compound, space group, method, static k value
TlErP2Se6, "P21, No. 4", r2SCAN and r2SCAN+rVV10, 12
Ca2MgSbAs, "Cmc21, No. 36", r2SCAN and r2SCAN+rVV10, 15
BeZnSn2As4, I-4, r²SCAN, 14
FeVMoO7, "P-1, No. 2", r2SCAN+U and HSE06, 11
CaCu2O3, "Cmmm, No. 65", r2SCAN and HSE06, 12
C5H11MnNO6, Cc, r2SCAN+U+rVV10 and HSE06, 5
fenaksite (KNaFeSi4O10), -, r2SCAN+U and HSE06, 6
Sc6SeO12, "R-3, No. 148", r²SCAN, 18
CsTlO2, "R-3m, No. 166", r²SCAN, 16
Ba3Sc2Ge4O14, "C2, No. 5", r²SCAN, 12
Bi2Si2O7, "C2/m, No. 12", r²SCAN, 18